DFT results

Calculations on a 2D form of S2 V1 with r2SCAN yield a work function of 5.6 eV.

With PET-OMAD-S+D3(BJ) (machine-learned potential), we obtain for P2Te3 (Pnma) (-1% biaxial strain in the (100) plane) a volume of 23 Å³/atom.

Calculations on LiAgB2C2 (P-3m1) with PET-OMat-S (machine-learned potential) yield an elastic constant C11 of 560.0 GPa, an elastic constant C12 of 101.9 GPa, an elastic constant C13 of 45.81 GPa, an elastic constant C33 of 177.5 GPa and an elastic constant C44 of -57.26 GPa.

With HSE06, we obtain for Bi1 Li1 O3 (R-3c) a theoretical band gap of 1.7 eV. Experimentally, Bi1 Li1 O3 (Pccn) has an optical gap of 1.8 eV (diffuse reflectance).